Simulation summary

crystal & space group & case & functional & remark & result \\
\hline
VCrC & P21212 & (120) surface & r2SCAN & - & E$_{surf}$ 2.9 J/m² \\
ilmenite-type O$_3$TiZn & R$\bar{3}$, No. 148 & (10$\bar{1}$4) facet, against: GaAs & r2SCAN & - & ionisation potential from a semi-local functional 7.55 eV; semilocal electron affinity χ = E$_{vac}$ − E$_C$ 4.05 eV \\
Pt3Ga & P4/mbm & (201) surface & r2SCAN & - & E$_{surf}$ 1.8 J/m² \\
GaGeHf$_2$ & P2$_1$/m, No. 11 & (111) facet & r2SCAN & - & E$_{surf}$ 1.6 J/m² \\
Ga$_2$GeTe & I$\bar{4}$2d, No. 122 & - & r²SCAN+rVV10 & no self-trapped carrier was found & self-trapped hole (STH) binding energy 0.00 eV \\
Zn2FeTi2Sb(PO4)6 & P1 & - & r²SCANh & - & E$_g$ (r2SCANh) 0.50 eV; difference between the direct and fundamental band gaps (r2SCANh) 0.00 eV \\
Sc12Ni5Al & Immm & - & r2SCAN & - & K$_0$ 80 GPa \\
Cu$_2$SSe$_2$Sn & Cmc2$_1$, No. 36 & - & PBEsol & - & Wulff-averaged surface energy 0.293 J/m²; surface area fraction of the dominant form on the equilibrium crystal shape 38 %; flatness of the minimum-surface-energy crystal shape 1.34; elongation of the Wulff shape 1.01; ECS sphericity 0.85; 5 nm particle formation energy -0.212 eV per atom \\
As$_2$BaO$_8$Zn$_2$ & P2$_1$/c, No. 14 & - & r²SCAN+rVV10 & - & K$_0$ 80 GPa \\
GaHf$_2$Sb$_3$ & P$\bar{4}$m2, No. 115 & - & r²SCAN+rVV10 & - & V/N 22 Å3/atom \\
C$_4$NSc$_8$ & R$\bar{3}$m, No. 166 & $\mathrm{He_{i}}$ & r2SCAN & - & binding energy E$_b$ of one inserted He atom -1.41 eV; ΔV$_{rel}$(He_i) 2.4 Å3; change in total magnetization of the cell upon insertion of one He atom -1.76 μ_B \\
CuIrZr$_2$ & Pmc2$_1$, No. 26 & - & r2SCAN & - & elongation of the Wulff shape 1.04; flatness of the minimum-surface-energy crystal shape 1.08; surface area fraction of the dominant form on the equilibrium crystal shape 21 %; Wulff-averaged surface energy 1.877 J/m²; 5 nm particle formation energy -0.334 eV per atom; ECS sphericity 0.96 \\
CoLa$_6$Pb$_2$ & Fm$\bar{3}$m, No. 225 & - & r2SCAN & - & total magnetic moment per atom 0.0 Bohr magnetons per atom \\
CdInMg$_6$ & P$\bar{6}$m2, No. 187 & - & r2SCAN & - & shear modulus of elasticity 20 GPa; E-modulus 51 GPa \\
CoSn$_2$ & C2/m, No. 12 & (112) facet & r2SCAN & - & work function φ 4.2 eV \\
Ba$_2$CrO$_6$W & I4/mmm, No. 139 & - & r²SCAN+U & - & V/N 13 Å3/atom \\